Computed values

Nb6C5N (space group C2/m, no. 12), (10-1) facet; r2SCAN; work function 3.47 eV